Crystal & Symmetry & Case & Method & Remark & Result \\
\hline
amorphous Ta$_2$O$_5$ with 4.7 OH/nm² & - & reaction HfCpCl3 → Hf(C5H5)Cl2* + Cl* (HfCpCl3 = trichloro(cyclopentadienyl)hafnium), surface cell area 1.27 nm² & r2SCAN+rVV10 & this method missed its lab check on barriers; one patch of a glass that a learned potential made; the saddle may be that of another motion; the slab has a lower form & transition-state energy (relative to the separated reactants) -1.05 eV \\
Sc(cyclo[CCHCHCHCH])Cp adsorbed on Sc/Si-terminated ScSi(010) (axes c < a < b) & - & - & rev-vdW-DF2 & this method missed its lab check; the program warned about an electronic state & formation energy (against Sc(s), CH4(g) and H2(g)) 7.73 eV \\
Os & P6$_3$/mmc & unsupported 4.97-nm-thick nanosheet with (0001) faces, made, 23-layer slab & RPBE on rescaled r2SCAN geometries & this method missed its lab check on elements' work functions & work function 5.15 eV \\
amorphous InGaO_x (In/Ga = 2/1) & - & O atom (bonded to 1 In and 2 Ga; 3.93 Å from the defect) at interstitial H (charge -1; as a hydroxyl; nearest metals In at 2.4 Å, In at 2.5 Å, In at 2.6 Å, Ga at 2.8 Å and In at 3.1 Å) & r²SCAN & not checked against measurements; a learned potential made the glass; the structure isn't a minimum in HSE06; it may ionize in a larger cell; metals trap two of the electrons, and in HSE06 such forms are almost never as stable as charge +1; without the cell's charged background, about 0.2 eV higher per unit of positive charge; with the core hole its sign may differ & initial-state O 1s binding-energy shift (relative to its element's mean in the defect-free film) -0.53 eV; initial-state O 1s binding-energy shift (relative to the same atom without the defect) 0.04 eV \\